Computed values

- Rh(CH2CHCH2)(CO)2* + O* → Rh(CO)2* + CH2CH(CH2)O* on Rh(211) (7.5 O/nm² precoverage), slab cell with a surface area of 1.07 nm²: harmonic transition-state theory on r2SCAN+rVV10//rev-vdW-DF2 (remark: the same calculation in rev-vdW-DF2 missed its lab check on clean surfaces' barriers; the layer rearranges into a higher form than its reference, and a lower one may exist; the barrier may be too low, as DFT didn't follow the whole path; DFT didn't follow the whole path; the slab's lower magnetic state isn't used; may be too fast, as any rise to the separated fragments isn't counted) log10 of the forward rate constant in s⁻¹ (200 °C, per site at unit coverages) -6.1, log10 of the forward rate constant in s⁻¹ (300 °C, per site at unit coverages) -2.9, log10 of the forward rate constant in s⁻¹ (400 °C, per site at unit coverages) -0.7